Simulation summary

DFT-r2SCAN predicts that Nd2O4 (#12) has a D_calc of 6.70 g cm⁻³ and a decomposition energy (negative if stable) of -59 meV per atom.

DFT-r2SCAN predicts that Sc4P3S (#139) has a D_calc of 3.42 g cm⁻³, a decomposition energy (negative if stable) of 0 meV per atom, a cohesive energy per atom of 5.51 eV atom⁻¹ and a DOS at EF of 0.22 per eV per atom.

r2SCAN+rVV10 predicts that Bi3Ba5 (#193) has a D_calc of 6.18 g cm⁻³, a decomposition energy (negative if stable) of -42 meV per atom and a cohesive energy per atom of 3.50 eV atom⁻¹. In experiments on it, the density is 6.31 g/cm³ (Mn5Si3 type, X-ray diffraction).

DFT-r2SCAN predicts that Cu2ThAs2 (#62) has a D_calc of 9.00 g cm⁻³, a decomposition energy (negative if stable) of -11 meV per atom, a cohesive energy per atom of 4.66 eV atom⁻¹ and a DOS at EF of 0.08 per eV per atom.

DFT-r2SCAN predicts that Ni5Fe7 (#123) has a D_calc of 8.37 g cm⁻³, a decomposition energy (negative if stable) of 25 meV per atom, a cohesive energy per atom of 4.73 eV atom⁻¹ and a DOS at EF of 0.70 per eV per atom.

r2SCAN+rVV10 predicts that Sn2Cd2As3P (#5) has a D_calc of 5.47 g cm⁻³, a decomposition energy (negative if stable) of 2 meV per atom and a cohesive energy per atom of 2.95 eV atom⁻¹.

DFT-r2SCAN gives GaCo3Ti3 (#63) a D_calc of 6.84 g cm⁻³, a decomposition energy (negative if stable) of 185 meV per atom, a cohesive energy per atom of 4.72 eV atom⁻¹ and a DOS at EF of 0.60 per eV per atom.

DFT-r2SCAN predicts that Pd2PbO4 (#88) has a D_calc of 9.40 g cm⁻³, a decomposition energy (negative if stable) of 1 meV per atom, a cohesive energy per atom of 4.00 eV atom⁻¹ and a DOS at EF of 0.45 per eV per atom.

DFT-r2SCAN predicts that CsCl-type PdYb has a D_calc of 11.15 g cm⁻³, a decomposition energy (negative if stable) of 23 meV per atom, a cohesive energy per atom of 3.91 eV atom⁻¹ and a DOS at EF of 2.63 per eV per atom.

DFT-r2SCAN gives Sc4Te3 (#65) a D_calc of 5.04 g cm⁻³, a decomposition energy (negative if stable) of 210 meV per atom, a cohesive energy per atom of 4.22 eV atom⁻¹ and a DOS at EF of 0.83 per eV per atom.

DFT-r2SCAN gives Ag6Ba2As5 (#139) a D_calc of 7.28 g cm⁻³, a decomposition energy (negative if stable) of 35 meV per atom, a cohesive energy per atom of 3.17 eV atom⁻¹ and a DOS at EF of 0.21 per eV per atom.

DFT-r2SCAN predicts that wurtz-stannite MnCu2SiS4 has a D_calc of 3.82 g cm⁻³, a decomposition energy (negative if stable) of -9 meV per atom and a cohesive energy per atom of 4.15 eV atom⁻¹. Experimentally, it has a density of 3.7431 g/cm³ (orthorhombic, calculated from X-ray cell).

DFT-r2SCAN gives TaTiSi (#69) a D_calc of 9.04 g cm⁻³, a decomposition energy (negative if stable) of -11 meV per atom, a cohesive energy per atom of 6.46 eV atom⁻¹ and a DOS at EF of 0.59 per eV per atom.

DFT-r2SCAN predicts that Ga4GeSb2Se (#82) has a D_calc of 5.33 g cm⁻³, a decomposition energy (negative if stable) of 18 meV per atom and a cohesive energy per atom of 3.13 eV atom⁻¹.

DFT-r2SCAN predicts that Ag2NiO2 (C2/m) has a D_calc of 8.53 g cm⁻³, a decomposition energy (negative if stable) of 34 meV per atom, a cohesive energy per atom of 3.82 eV atom⁻¹ and a DOS at EF of 0.32 per eV per atom.

DFT-r2SCAN gives WSrN3 (#14) a D_calc of 7.00 g cm⁻³, a decomposition energy (negative if stable) of 85 meV per atom and a cohesive energy per atom of 5.62 eV atom⁻¹.

r2SCAN+U predicts that α-cobalt(II) sulfate has a D_calc of 3.84 g cm⁻³ and a decomposition energy (negative if stable) of -121 meV per atom. As measured, it has a density of 3.86 g/cm³ (α, 298 K, crystallographic).

r2SCAN+rVV10 gives TlHgLi2 (#123) a D_calc of 9.29 g cm⁻³, a decomposition energy (negative if stable) of 1 meV per atom, a cohesive energy per atom of 1.90 eV atom⁻¹ and a DOS at EF of 0.31 per eV per atom.

r2SCAN+rVV10 predicts that CdAsP (#24) has a D_calc of 5.17 g cm⁻³, a decomposition energy (negative if stable) of 24 meV per atom and a cohesive energy per atom of 2.78 eV atom⁻¹.

r2SCAN+rVV10 gives Gd2SnI2 (R-3m) a D_calc of 6.38 g cm⁻³, a decomposition energy (negative if stable) of -12 meV per atom and a cohesive energy per atom of 4.27 eV atom⁻¹.

DFT-r2SCAN gives Rh6TmSi4 (#187) a D_calc of 9.51 g cm⁻³, a decomposition energy (negative if stable) of -37 meV per atom and a DOS at EF of 0.32 per eV per atom.

DFT-r2SCAN predicts that Al8Ag4Ca (#139) has a D_calc of 5.00 g cm⁻³, a decomposition energy (negative if stable) of 28 meV per atom, a cohesive energy per atom of 3.38 eV atom⁻¹ and a DOS at EF of 0.24 per eV per atom.

DFT-r2SCAN gives Zr3Sb (#82) a D_calc of 7.07 g cm⁻³, a decomposition energy (negative if stable) of -18 meV per atom, a cohesive energy per atom of 5.47 eV atom⁻¹ and a DOS at EF of 0.60 per eV per atom.

DFT-r2SCAN gives AuMg2 (#123) a D_calc of 7.20 g cm⁻³, a decomposition energy (negative if stable) of 90 meV per atom, a cohesive energy per atom of 2.70 eV atom⁻¹ and a DOS at EF of 0.28 per eV per atom.

DFT-HSE06 predicts that Mo12Zn11Na2O48 (#1) has a D_calc of 4.15 g cm⁻³ and a decomposition energy (negative if stable) of 5 meV per atom.

DFT-r2SCAN predicts that Mo5Nb7 (#65) has a D_calc of 9.25 g cm⁻³, a decomposition energy (negative if stable) of 37 meV per atom, a cohesive energy per atom of 6.16 eV atom⁻¹ and a DOS at EF of 0.70 per eV per atom.

r2SCAN+rVV10 predicts that W3Ca2O8 (#8) has a D_calc of 7.80 g cm⁻³, a decomposition energy (negative if stable) of 118 meV per atom and a cohesive energy per atom of 6.60 eV atom⁻¹.

DFT-r2SCAN gives Ta2V2AuC3 (P63/mmc) a D_calc of 12.12 g cm⁻³, a decomposition energy (negative if stable) of 40 meV per atom, a cohesive energy per atom of 7.00 eV atom⁻¹ and a DOS at EF of 0.63 per eV per atom.

DFT-r2SCAN gives Tc5Si (#12) a D_calc of 10.43 g cm⁻³, a decomposition energy (negative if stable) of 38 meV per atom and a DOS at EF of 0.81 per eV per atom.

HSE06+D3 predicts that Ho2CCl2 (R-3m) has a D_calc of 6.69 g cm⁻³ and a decomposition energy (negative if stable) of -27 meV per atom.

r2SCAN+U predicts that Cr10Fe5Li3O24 (#8) has a D_calc of 4.65 g cm⁻³ and a decomposition energy (negative if stable) of 9 meV per atom.

r2SCAN+rVV10 predicts that Ta4MoC4 (I4/m) has a D_calc of 13.53 g cm⁻³, a decomposition energy (negative if stable) of -9 meV per atom, a cohesive energy per atom of 8.40 eV atom⁻¹ and a DOS at EF of 0.23 per eV per atom.